Crystal  Symmetry  Theory  Result
Ba₂ErBiO₆  #12  r²SCAN  electron effective mass along the b axis 0.44 m0; electron effective mass me* at 3° from c 0.46 m0; me* at 3° from the (100) plane normal 0.49 m0
LaMgZn₂Ge₂  #164  r²SCAN  average Bader volume of La 23.5 Å³; average Bader volume of Mg 6.3 Å³; average Bader volume of Zn 18.0 Å³; average Bader volume of Ge 26.7 Å³